Computed values

simple hexagonal Si [P6/mmm] (relaxed from Cmcm) was studied in vdW-DF-cx, where its density of states within about 0.4 eV of the Fermi level equals 0.400 states/eV per atom and its energy relative to the P6/mmm structure equals 2.36 meV/atom. CrN [I4/mmm] was studied in PET-OMat-S (machine-learned potential), where its formation energy equals -0.4 eV/atom. When CrN (Fm-3m) is measured, the formation enthalpy is -29.8 kcal/mol (298 K). LaTe$_{2}$Tl [R$\bar{3}$m] was studied in DFT-PBEsol (remark: without LO-TO splitting), where its highest zone-center phonon frequency equals 138 cm-1. Ba$_{3}$Ni$_{2}$O$_{5}$ [Cmmm] was studied in DFT-r2SCAN, where its volume equals 16 Å³/atom. CaO$_{3}$Sn [I4/mcm] was studied in SevenNet-0 (machine-learned potential), where its formation energy equals -2.2 eV/atom. NdMgPO [R-3m] (+1.6% biaxial strain in the (11-20) plane) was studied in DFT-HSE06, where its net magnetic moment equals 0.8 μB/atom. Within DFT-r2SCAN, Nb$_{3}$Ru$_{4}$Zn [R$\bar{3}$m] is found to have an elastic constant C33 of 379.0 GPa, an elastic constant C44 of 95.01 GPa, a Poisson's ratio (Hill average) of 0.322, a longitudinal speed of sound in a polycrystal of 6.042 km/s, a transverse speed of sound in a polycrystal of 3.097 km/s and an elastic Debye temperature of 417.6 K. Co$_{2}$Ge$_{2}$Pd [P4/mbm] was studied in DFT-PBEsol, where its density of states within about 0.2 eV of the Fermi level equals 0.582 states/eV per atom. AlCu$_{2}$InO$_{4}$ [P2/m] ((100) in-plane biaxial strain of +0.5%) was studied in SevenNet-l3i5 (machine-learned potential), where its volume equals 12 Å³/atom. HgS$_{4}$Zn$_{3}$ [P3m1] ((0001) in-plane biaxial strain of -2%) was studied in evGW0@r2SCAN, where its calculated smallest direct gap equals 1.957 eV. CoIr$_{2}$Zr$_{4}$ [R$\bar{3}$m] (at 4 GPa) was studied in DFT-r2SCAN, where its change in volume equals -2.420 %. O$_{3}$PtSr [Imma] was studied in MACE-MPA-0 (machine-learned potential), where its formation energy equals -1.6 eV/atom.